Computed values

According to r2SCAN with HSE06 band edges, substitutional Cl on the O site in Bi2O7Sr2 (Imma, No. 74) (8h site at (0, 0.09, 0.27)) (remark: further charges may be stable) has a transition level below conduction band (+1/0) of 0.01 eV.
At the r2SCAN level, Te-vacancy-assisted migration of Te-site Cl in TeZn (triply positive) (remark: The guest and the vacancy have formal charges of one sign, so they may repel, and be kept together only by the definition; The lowest form's or the saddle's largest moves, in the smaller cell and then in HSE06, add up to over 0.8 Å, so HSE06's value is less sure) shows a migration barrier (in all three dimensions) of 1.42 eV and a top of the highest hop in which the guest moves of 0.48 eV.
At the r2SCAN level, the Ca2GaInN2 (110) surface (P4mm, No. 99) (Ca2GaInN2 termination above Ca2GaInN2) shows a work function of 3.42 eV.
At the HSE06 level, Hg on Cu's site in wurtzite-stannite Cu2HgGeS4 (Pmn21) (remark: further charges may be stable) shows a transition level above valence band (+1/0) of 1.18 eV and a transition level below conduction band (+1/0) of 0.01 eV.
At the r2SCAN+rVV10 level, the CuInTe2 (110) surface (I-42d, No. 122) (Te termination above CuIn, from the bulk band edges) shows an ionization energy of 4.77 eV.
At the r2SCAN+rVV10 level, the (130) surface of Rb2SnAs2 (Ibam) (ending in Rb over half a plane of As and As) shows a surface energy of 0.30 J/m².
At the r2SCAN+rVV10 with HSE06 band edges level, substitutional F on the O site in O3TeTl2 (P21/c, No. 14) (4e site at (0.11, 0.7, 0.34), most favorable growth conditions for the defect) shows a formation energy with Fermi level at valence band top (charge +1) of -1.27 eV and a formation energy with Fermi level at valence band top (charge -1) of 3.18 eV.
At the r2SCAN level, the B6O12TeZn4 (100) surface (I-43m, No. 217) (half a layer of B termination above 2 Zn) shows an outer atoms move out from slab middle (B) of 0.48 Å.
At the r2SCAN with HSE06 band edges level, a Zn vacancy defect in O2SSeSr2Zn2 (P3m1, No. 156) (crystallographic site 1c: x/a = 2/3, y/b = 1/3, z/c = 0.26) shows a transition level above valence band (+2/0) of 0.48 eV, a transition level below conduction band (+2/0) of 2.62 eV, a transition level above valence band (-1/-2) of 1.59 eV and a transition level below conduction band (-1/-2) of 1.51 eV.
According to r2SCAN, the (100) surface of CuCo4GaS8 (F-43m) (ending in half a plane of Cu over 2 S, from the bulk band edges) has an electron affinity of 4.75 eV.
According to HSE06, a pair made of a C-on-Si antisite defect and substitutional Ge on the Si site in 4H-CSi (remark: shallow levels aren't counted) has an only stable charge of 0 e.
According to r2SCAN+U, a neutral Mn vacancy in double perovskite Ba2MnWO6 (Fm-3m) (Mn-rich) has a change of net moment of 3 μB.
At the r2SCAN with HSE06 band edges level, substitutional F on the O site in Ba3O9Te2 (P63/mmc, No. 194) (lattice site 12k, frac. coords. 0.16 0.33 0.09, growth environment most conducive to this defect) shows a formation energy with Fermi level in mid gap of 0.86 eV.
At the r2SCAN+rVV10 with HSE06 band edges level, interstitial Se in YBiSe3 (P21/m) (in the growth that favours it most) (remark: further charges may be stable) shows a formation energy with Fermi level in mid gap of 1.24 eV.
According to r2SCAN, the BaGe7P12 (02-21) surface (R-3, No. 148) (half a layer of Ge termination above P) has a calculated gap at face of 0.00 eV.
At the HSE06 level, a random substitutional alloy of Ge0.625V0.375S (Pnma, No. 62) shows a calculated band gap of 1.07 eV.